a Si dangling bond (backed by three O) with added H near the interface of SiO2 on Si(001) (model 4), 3.3 Å into the amorphous SiO2 from interface 1 | DFT-r2SCAN (remark: one site in one model; its depth differs with its charge; a lower structure may be missing; the same calculation in HSE06 missed its lab check) | binding energy E_b with respect to a free H atom (E_F at the Si VBM, E_b > 0 if bound) 3.77 eV | binding energy referenced to a single H atom in vacuum (Fermi level midway between the Si VBM and CBM, positive for exothermic binding) 4.15 eV
Ge on In's site with added H near the interface of amorphous HfO2 on amorphous In3GaZn2O8, 3.3 Å into the amorphous In3GaZn2O8 from interface 1 | DFT-r2SCAN (remark: one site in one model; not checked against measurements) | hydrogen binding energy (positive when bound, relative to the free atom) for a charge-conserving reaction at q = +1 1.85 eV